First-principles data

single hydrogen atom at an oxygen vacancy site in amorphous In-Ga-Zn oxide, cation ratio In:Ga:Zn = 2:1:1, averaged over sites by r²SCAN + transition-state theory (remark: a learned potential made the glass; not checked against measurements) → log10 k_hop(100 °C) in s⁻¹, minimum-E_a H migration between metal cations, defect charge +1 -9.1, log10 k_hop(250 °C) in s⁻¹, minimum-E_a H migration between metal cations, defect charge +1 -2.7, log10 k_hop(400 °C) in s⁻¹, minimum-E_a H migration between metal cations, defect charge +1 0.9
hydrogen–vacancy complex (one H in V_O) in low-density amorphous InGaZnO4 with ρ = 5.24 g/cm³, averaged over sites by HSE06 (relaxed in HSE06) + transition-state theory with r²SCAN prefactors (remark: a learned potential made the glass; not checked against measurements) → base-10 logarithm of the transition-state-theory rate (per second) for metal-bound H to hydroxyl conversion over the lowest barrier, q = +1, 100 °C -3.0, base-10 logarithm of the transition-state-theory rate (per second) for metal-bound H to hydroxyl conversion over the lowest barrier, q = +1, 250 °C 1.6
V_O+2H complex in a-GaZnO (Ga:Zn = 1:5), averaged over sites by HSE06 (relaxed in HSE06) + transition-state theory with r²SCAN prefactors (remark: a learned potential made the glass; not checked against measurements) → log10 k_hop(100 °C) in s⁻¹, minimum-E_a H migration between metal cations, defect charge 0 3.1, log10 k_hop(250 °C) in s⁻¹, minimum-E_a H migration between metal cations, defect charge 0 6.0, log10 k_hop(400 °C) in s⁻¹, minimum-E_a H migration between metal cations, defect charge 0 7.6